Calculated properties

With vdW-DF2, we obtain for LaYCu₂Ga₂ intermetallic (P-3m1, no. 164) a density of electronic states g(E) within roughly 0.2 eV on either side of the Fermi level of 0.968 states/eV per atom.